According to DD-RSH-CAM, the oxygen vacancy in alpha-spodumene (AlLiSi2O6) (crystallographic site 8f, atomic coordinates (0.13, 0.27, 0.7)) (remark: further charges may be stable) has a (0/+2) CTL above the VBM of 5.67 eV and a (0/+2) CTL below the CBM of 4.30 eV.

According to r2SCAN+rVV10 with HSE06 band edges, a germanium-on-selenium antisite in In2GeSe (I-42d, #122) has a number of unpaired electrons per defect of charge -1 of 1.

At the r2SCAN with HSE06 band edges level, the beryllium vacancy in BeZn4S5 (I-4m2, #119) (Δμ at the growth limit of lowest defect ΔH_f) shows a ΔE_f(q = +4) with the Fermi energy at the VBM of 2.24 eV, a ΔE_f(q = +2) with the Fermi energy at the VBM of 1.49 eV, a ΔE_f(q = 0) with the Fermi energy at the VBM of 2.62 eV, a ΔE_f(q = -1) with the Fermi energy at the VBM of 2.88 eV and a ΔE_f(q = -2) with the Fermi energy at the VBM of 4.08 eV.

At the HSE06 level, oxygen at the phosphorus position in BeMgSi2P4 (I-4, #82) shows a (0/+1) CTL above the VBM of 1.30 eV, a (0/+1) CTL below the CBM of 0.68 eV, a (−1/0) CTL above the VBM of 1.31 eV and a (−1/0) CTL below the CBM of 0.67 eV.